DFT results

CoGa2Al6 (P-62m) was studied in DFT (r2SCAN), where its spectral reflectance R(λ) at 450 nm equals 71 %, its spectral reflectance R(λ) at 550 nm equals 67 %, its spectral reflectance R(λ) at 633 nm equals 69 % and its spectral reflectance R(λ) at 650 nm equals 70 %.
Ru2P (Pnma) was studied in DFT (r2SCAN), where its spectral reflectance R(λ) at 450 nm equals 55 %, its spectral reflectance R(λ) at 550 nm equals 58 %, its spectral reflectance R(λ) at 633 nm equals 60 % and its spectral reflectance R(λ) at 650 nm equals 60 %.
Within DFT (r2SCAN), ZnPtRh (Pm) is found to have a spectral reflectance R(λ) at 450 nm of 59 %, a spectral reflectance R(λ) at 550 nm of 66 %, a spectral reflectance R(λ) at 633 nm of 70 % and a spectral reflectance R(λ) at 650 nm of 71 %.
AlMg₄B₁₀ (P6/mmm) was studied in DFT (r2SCAN), where its spectral reflectance R(λ) at 450 nm equals 35 %, its spectral reflectance R(λ) at 550 nm equals 40 %, its spectral reflectance R(λ) at 633 nm equals 49 % and its spectral reflectance R(λ) at 650 nm equals 51 %.
Within DFT (r2SCAN), Pr3Ni4Ge4 (Immm) is found to have a spectral reflectance R(λ) at 450 nm of 43 %, a spectral reflectance R(λ) at 550 nm of 49 %, a spectral reflectance R(λ) at 633 nm of 54 % and a spectral reflectance R(λ) at 650 nm of 55 %.
Within DFT (r2SCAN), In₂RuNiLa₆ (R3̄) is found to have a spectral reflectance R(λ) at 450 nm of 47 %, a spectral reflectance R(λ) at 550 nm of 59 %, a spectral reflectance R(λ) at 633 nm of 57 % and a spectral reflectance R(λ) at 650 nm of 57 %.
Y3Ga2Sn2 (Immm) was studied in DFT (r2SCAN), where its spectral reflectance R(λ) at 450 nm equals 47 %, its spectral reflectance R(λ) at 550 nm equals 51 %, its spectral reflectance R(λ) at 633 nm equals 50 % and its spectral reflectance R(λ) at 650 nm equals 50 %.
HfYCa₂As₄ (P2/m) was studied in DFT (r2SCAN), where its spectral reflectance R(λ) at 450 nm equals 30 %, its spectral reflectance R(λ) at 550 nm equals 37 %, its spectral reflectance R(λ) at 633 nm equals 36 % and its spectral reflectance R(λ) at 650 nm equals 37 %.